Computed values

We ran HSEsol on Cu2AlBSe4 (I-4) (uniaxial strain ∥ [001]: -3%) and found that its min. optical phonon freq. at Γ (imag. as negative) is 65.11 cm⁻¹. When Ag2CdSiSe4 (I-42m) (uniaxial strain ∥ [001]: +1%) is calculated with HSE06, the min. optical phonon freq. at Γ (imag. as negative) is 34.24 cm⁻¹. We ran LDA on the lanthanum copper selenide LaCuSe2 (R-3m) and found that its min. optical phonon freq. at Γ (imag. as negative) is 54.50 cm⁻¹. We ran HSE06 on 1T-PdSe2 (P-3m1) and found that its min. optical phonon freq. at Γ (imag. as negative) is 149.2 cm⁻¹.